Task: estimate the SCAN result for the Mo_Al defect in Rh2O3(II)-type Al2O3 (Mo doping level: 6.25%).
Answer: total magnetic moment per cell 3 μ_B

Q: What does GGA-PBEsol give for the Cu_Mn defect in rhombohedral Ga4Mn (space group R-3m) (on 1 of 6 sublattice sites)?
A: The cell length a is 7.823 angstrom, the unit-cell edge length c is 4.790 angstrom, the doped-site bond distance d_avg, averaged over the 8 nearest neighbours is 2.414 angstrom and the per-atom volume change ΔV/V0 is 0.821 %.

Q: What does HSE give for the neutral V_Se defect (site 4 of 5) in rhombohedral ordered ZnS0.375Se0.625 (space group R3m) (48-atom simulation cell)?
A: The avg. 1NN radial relaxation around the defect (+ outward, − inward) is -0.313 angstrom and the maximum atomic displacement in the host lattice is 0.590 angstrom.

Q: What does HSE give for a neutral Al interstitial in CdAl2S3Se (space group P1) (35-atom cell)?
A: The maximum atomic displacement in the host lattice is 0.583 angstrom.